When Cu3O13Si2Te2 (space group P2/m, monoclinic) is calculated with r2SCAN+D4, the mass per unit volume is 3.57 g cm⁻³ and the formation energy ΔE_cp relative to the most competing phases is 84 meV/atom. We ran DFT (PBE) on TaSe2 (space group P63/mmc) and found that its mass per unit volume is 7.53 g cm⁻³, its E_coh is 5.28 eV per atom and its density of states at the Fermi level is 0.90 per eV per atom. In experiments on it, the density is 8.66 g/cm³ (2H). When strontium hydroxychloride (space group P63mc, hexagonal) is calculated with r2SCAN+rVV10, the mass per unit volume is 3.23 g cm⁻³, the formation energy ΔE_cp relative to the most competing phases is 35 meV/atom and the E_coh is 4.47 eV per atom. When LiLaMnGe2 (space group I-4m2) is calculated with DFT (r2SCAN), the mass per unit volume is 5.79 g cm⁻³, the formation energy ΔE_cp relative to the most competing phases is 11 meV/atom, the E_coh is 3.96 eV per atom and the density of states at the Fermi level is 0.46 per eV per atom.